Computed values

Task: estimate the an optimally tuned hybrid with spin-orbit coupling result for chalcopyrite GaCuTe₂ [I4̄2d, tetragonal].
Answer: calculated band gap 1.22 eV
Experiment gives GaCuTe2 (I-42d) a band gap of 1.24 eV (chalcopyrite).

Q: What does r2SCANh give for Mg₃₂C₁₅As [Im3̄m, cubic]?
A: The formation energy is 0.15 eV per atom.

Task: estimate the r2SCAN+rVV10 result for LaAsO₄ [P2₁/c, monoclinic].
Answer: density 5.98 g/cm³, energy above competing phases 118 meV/atom and cohesive energy 5.66 eV/atom

Q: What does r2SCAN meta-GGA give for AlPt₃Fe₂ (101) [P4/mmm, tetragonal]?
A: The work function is 4.72 eV.

Task: estimate the r2SCAN+rVV10 result for ZnCu₃Mg₂ [P6₃/mmc, hexagonal].
Answer: elongation of the equilibrium shape 1, flatness of the equilibrium shape 1.04, share of the equilibrium shape on its main form of face 23 %, mean surface energy of the equilibrium shape 1.567 J/m², formation energy of a 5 nm particle 0.011 eV per atom and sphericity of the equilibrium shape 0.98

Q: What does r2SCAN meta-GGA give for Zr12CuC8 [R-3m]?
A: The density is 6.32 g/cm³, the cohesive energy is 7.10 eV/atom and the states at Fermi level is 0.467 per eV per atom.

Q: What does r2SCAN+rVV10 give for CdSiP₂ chalcopyrite?
A: The shear modulus is 42 GPa and the Young's modulus is 109 GPa.

Q: What does HSE06 hybrid DFT give for CrYGeO₅ [Pbam, orthorhombic]?
A: The largest atomic moment is 2.39 μB, the magnetisation is 0.00 T and the lead of parallel spins over the best other order is -39 meV per magnetic atom.

Q: What does GLLB-SC give for Sc₄Sr₃O₉ [R3, rhombohedral]?
A: The calculated excess of the least direct gap over the band gap in GLLB-SC is 0.01 eV.

Task: estimate the r2SCAN meta-GGA result for the (110) surface of In2AsSe [P4/mmm].
Answer: adsorption energy of whole H2O in r2SCAN -0.33 eV

Q: What does r2SCAN meta-GGA give for ZnNi₁₄Si (110) [I4/mmm, tetragonal]?
A: The surface energy is 2.26 J/m².

Task: estimate the r2SCAN meta-GGA result for Fe₂SrO₆ [P3̄1m, trigonal].
Answer: net magnetic moment 0.00 μB per atom

Task: estimate the r2SCAN+rVV10 result for Zn₃CdGe₄N₈ [P1, triclinic].
Answer: bulk modulus 182 GPa

Q: What does r2SCANh give for MoSn₃Cu₈Se₄S₈ [Cm, monoclinic]?
A: The net magnetic moment is 0.00 μB per atom.

Task: estimate the r2SCAN meta-GGA result for CaAl4O7 [C2/c].
Answer: depth of the self-trapped hole's level 2.52 eV and hole self-trapping energy 0.94 eV

Task: estimate the r2SCAN meta-GGA result for TaCuRb₂Se₄ [Fddd, orthorhombic].
Answer: net magnetic moment 0.00 μB per atom

Task: estimate the HSE06, on the structure from r2SCAN+U result for BaCu3O4 [Cmmm].
Answer: electronic permittivity 4.27

Task: estimate the r2SCAN meta-GGA result for the (100) surface of Nb [Im-3m] (slab: large).
Answer: adsorption energy of CO by r2SCAN -3.626 eV

Q: What does r2SCAN meta-GGA give for V₂Mg₃O₈ [R3̄m, rhombohedral]?
A: The volume is 10.9 Å³ per atom.

Task: estimate the HSE06 hybrid DFT result for K₂B₄O₇ [P1̄, triclinic].
Answer: calculated least direct gap 6.69 eV

Task: estimate the r2SCAN meta-GGA result for Pt₂Eu₅ [C2/c, monoclinic].
Answer: formation energy -0.74 eV per atom

Q: What does r2SCAN meta-GGA give for Ba₂Si [Pnma, orthorhombic]?
A: The density is 4.34 g/cm³, the energy above competing phases is -41 meV/atom and the cohesive energy is 3.36 eV/atom.

Task: estimate the r2SCAN meta-GGA result for SnNiCdO₄ [Imma, orthorhombic].
Answer: net magnetic moment 0.00 μB per atom

Task: estimate the r2SCAN meta-GGA result for Al₂Zn₃Y₃ [Cmcm, orthorhombic].
Answer: bulk modulus 73 GPa

Q: What does HSE06 hybrid DFT give for Lu16V15SbO64 [I-4m2]?
A: The calculated band gap with spin-orbit coupling is 4.56 eV.

Q: What does derived from HSE06+D3, and from the study of doping limits (r2SCAN, against HSE06's band edges) give for Zn₂PN₃ [Cmc2₁, orthorhombic]?
A: The span between the two doping limits is 3.14 eV.

Q: What does r2SCAN+rVV10 give for CaGa2I6 [R-3]?
A: The net magnetic moment is 0.00 μB per atom.

Task: estimate the r2SCAN meta-GGA result for Co3Ga [P63/mmc].
Answer: mean energy of a set of vacancies 1.02 eV

Task: estimate the BEEF-vdW, on RPBE's structures result for Zn₄Hf (011) [Imma, orthorhombic].
Answer: adsorption energy of H by BEEF-vdW -0.33 eV, adsorption energy of N by BEEF-vdW -1.54 eV and adsorption energy of H less that of N by BEEF-vdW 1.20 eV

Task: estimate the RPBE result for InNi₄Sb (010) [Cmcm, orthorhombic].
Answer: adsorption energy of COOH by RPBE -0.16 eV, adsorption energy of HCOO by RPBE -0.91 eV and adsorption energy of COOH less that of HCOO by RPBE 0.752 eV

Task: estimate the HSE06 hybrid DFT result for TbSeO₃Cl [Pnma, orthorhombic].
Answer: density 4.65 g/cm³ and energy above competing phases -55 meV/atom

Task: estimate the learned potential, on a structure that it relaxed and DFT didn't result for Ni₅Mn (131) [Cmmm, orthorhombic] (slab: large).
Answer: adsorption energy of H by a learned potential, on a structure that it relaxed and DFT didn't -0.61 eV, adsorption energy of N by a learned potential, on a structure that it relaxed and DFT didn't -0.07 eV and adsorption energy of H less that of N by a learned potential, on a structure that it relaxed and DFT didn't -0.544 eV